Computed values

Q: What does rev-vdW-DF2 give for the reaction 3 Rh(CH2CHCH2)3(g) + 4 SiH3CH3(g) → Rh3Si4(s) + 31/3 CH3CHCH2(g) + 7/2 H2(g) (remark: this method missed its lab check, putting depositions too far uphill)?
A: The reaction energy (electronic) is -8.67 eV, the Gibbs free energy change at 200 °C for gaseous reactants and products each at 1 bar is -13.67 eV, the Gibbs free energy change at 300 °C for gaseous reactants and products each at 1 bar is -14.72 eV and the Gibbs free energy change at 400 °C for gaseous reactants and products each at 1 bar is -15.77 eV.

Task: estimate the r2SCAN+rVV10//rev-vdW-DF2 result for the reaction RhF6(g) + 5 SiH2I2(g) → RhSi(s) + 3/2 SiF4(g) + 5/2 SiI4(g) + 5 H2(g) (remark: this method missed its lab check, putting depositions too far uphill).
Answer: reaction energy (electronic) -17.35 eV, Gibbs free energy change at 200 °C for gaseous reactants and products each at 1 bar -18.52 eV, Gibbs free energy change at 300 °C for gaseous reactants and products each at 1 bar -18.73 eV and Gibbs free energy change at 400 °C for gaseous reactants and products each at 1 bar -18.96 eV

Q: What does r2SCAN+rVV10//rev-vdW-DF2 give for the reaction Ir(EtCp)(cod)(g) + 39/2 H2(g) → Ir(s) + 15 CH4(g) (cod: 1,5-cyclooctadiene) (remark: this method missed its lab check, putting depositions too far uphill)?
A: The reaction energy (electronic) is -17.28 eV, the Gibbs free energy change at 200 °C for gaseous reactants and products each at 1 bar is -12.56 eV, the Gibbs free energy change at 300 °C for gaseous reactants and products each at 1 bar is -12.15 eV and the Gibbs free energy change at 400 °C for gaseous reactants and products each at 1 bar is -11.68 eV.

Q: What does RPBE//rev-vdW-DF2 give for Mo(CH2CHCHCH2)3(g) + 3 CH3CH(CH3)OH(g) → Mo(s) + 3 CH3C(CH3)O(g) + 6 C2H4(g) (remark: this method missed its lab check, putting depositions too far uphill)?
A: The reaction energy (electronic) is 0.44 eV, the Gibbs free energy change at 200 °C for gaseous reactants and products each at 1 bar is -4.40 eV, the Gibbs free energy change at 300 °C for gaseous reactants and products each at 1 bar is -5.31 eV and the Gibbs free energy change at 400 °C for gaseous reactants and products each at 1 bar is -6.21 eV.

Task: estimate the rev-vdW-DF2 result for the reaction MoF5(g) + 13/2 SiHCl3(g) → MoSi2(s) + 13/4 SiCl4(g) + 5/4 SiF4(g) + 13/2 HCl(g) (remark: this method missed its lab check, putting depositions too far uphill).
Answer: reaction energy (electronic) -2.17 eV, Gibbs free energy change at 200 °C for gaseous reactants and products each at 1 bar -3.74 eV, Gibbs free energy change at 300 °C for gaseous reactants and products each at 1 bar -4.05 eV and Gibbs free energy change at 400 °C for gaseous reactants and products each at 1 bar -4.36 eV

Task: estimate the optB88-vdW//rev-vdW-DF2 result for the reaction NbCp(CO)4(g) + 2 SiCl4(g) + 29/6 H2(g) → NbSi2(s) + 5/3 CH3CCH(g) + 4 CO(g) + 8 HCl(g) (remark: this method missed its lab check, putting depositions too far uphill).
Answer: reaction energy (electronic) 10.91 eV, Gibbs free energy change at 200 °C for gaseous reactants and products each at 1 bar 6.19 eV, Gibbs free energy change at 300 °C for gaseous reactants and products each at 1 bar 5.24 eV and Gibbs free energy change at 400 °C for gaseous reactants and products each at 1 bar 4.30 eV

Q: What does r2SCAN+rVV10//rev-vdW-DF2 give for the reaction Ru(acac)2(CO)2(g) + 2 O3(g) → Ru(s) + 12 CO(g) + 7 H2(g) (acac: acetylacetonate) (remark: this method missed its lab check, putting depositions too far uphill)?
A: The reaction energy (electronic) is 2.13 eV, the Gibbs free energy change at 200 °C for gaseous reactants and products each at 1 bar is -10.95 eV, the Gibbs free energy change at 300 °C for gaseous reactants and products each at 1 bar is -13.25 eV and the Gibbs free energy change at 400 °C for gaseous reactants and products each at 1 bar is -15.55 eV.

Task: estimate the RPBE//rev-vdW-DF2 result for the reaction 3 CoSi(s) + CoH(PF3)4(g) → 4 CoP(s) + 3 SiF4(g) + 1/2 H2(g) (remark: this method missed its lab check, putting depositions too far uphill).
Answer: reaction energy (electronic) -8.66 eV, Gibbs free energy change at 200 °C for gaseous reactants and products each at 1 bar -10.36 eV, Gibbs free energy change at 300 °C for gaseous reactants and products each at 1 bar -10.67 eV and Gibbs free energy change at 400 °C for gaseous reactants and products each at 1 bar -10.99 eV

Task: estimate the rev-vdW-DF2 result for the reaction 26 NiSi(s) + Ni(dmap)2(g) → 27/2 Ni2Si(s) + 1/2 Si3N4(s) + SiO2(s) + 10 SiC(s) + 12 H2(g) (dmap: 1-dimethylamino-2-propoxide) (remark: this method missed its lab check, putting depositions too far uphill).
Answer: reaction energy (electronic) -7.46 eV, Gibbs free energy change at 200 °C for gaseous reactants and products each at 1 bar -16.00 eV, Gibbs free energy change at 300 °C for gaseous reactants and products each at 1 bar -17.25 eV and Gibbs free energy change at 400 °C for gaseous reactants and products each at 1 bar -18.50 eV

Q: What does RPBE//rev-vdW-DF2 give for the reaction 6 RuSi(s) + Ru3(CO)12(g) → 6 SiO2(s) + 9 Ru(s) + 12 C(s) (remark: this method missed its lab check, putting depositions too far uphill)?
A: The reaction energy (electronic) is -20.37 eV, the Gibbs free energy change at 200 °C for gaseous reactants and products each at 1 bar is -16.85 eV, the Gibbs free energy change at 300 °C for gaseous reactants and products each at 1 bar is -16.18 eV and the Gibbs free energy change at 400 °C for gaseous reactants and products each at 1 bar is -15.48 eV.

Task: estimate the RPBE//rev-vdW-DF2 result for the reaction Co(Me-amd)2(g) + 2 SiH4(g) → CoSi2(s) + HMe-amd(g) + CH3NCNCH3(g) + 1/2 C2H4(g) + 4 H2(g) (HMe-amd: N,N'-dimethylacetamidine, Me-amd: N,N'-dimethylacetamidinate) (remark: this method missed its lab check, putting depositions too far uphill).
Answer: reaction energy (electronic) -1.26 eV, Gibbs free energy change at 200 °C for gaseous reactants and products each at 1 bar -3.38 eV, Gibbs free energy change at 300 °C for gaseous reactants and products each at 1 bar -3.78 eV and Gibbs free energy change at 400 °C for gaseous reactants and products each at 1 bar -4.19 eV

Q: What does RPBE//rev-vdW-DF2 give for the reaction TiCpCl3(g) + 7/4 Si2H6(g) → TiSi2(s) + 3/2 SiCl2(g) + 5/2 C2H4(g) + 11/4 H2(g) (remark: this method missed its lab check, putting depositions too far uphill)?
A: The reaction energy (electronic) is 2.07 eV, the Gibbs free energy change at 200 °C for gaseous reactants and products each at 1 bar is -0.35 eV, the Gibbs free energy change at 300 °C for gaseous reactants and products each at 1 bar is -0.87 eV and the Gibbs free energy change at 400 °C for gaseous reactants and products each at 1 bar is -1.37 eV.